Calculated properties

rock-salt RbI in Fm-3m | DFT-r2SCAN | shear modulus: 6 GPa | Young's modulus: 14 GPa; vs experimental value: shear modulus 5.03 GPa (NaCl structure, polycrystal, 298 K, Voigt-Reuss-Hill average of single-crystal constants, from single-crystal elastic constants), Young's modulus 13.04 GPa (NaCl structure, polycrystal, 298 K, Voigt-Reuss-Hill average of single-crystal constants, from single-crystal elastic constants)
Ti6PdGe in Pm-3 | the RPA on formation and cohesion (on r²SCAN's orbitals) (remark: from hcp Ti) | formation energy by the RPA: -0.37 eV per atom
Bi2CoFeO6 in Cm | DFT-HSE06 | volume: 13.4 Å³/atom
TaMnP in Pnma | DFT-r2SCAN | bulk modulus: 201 GPa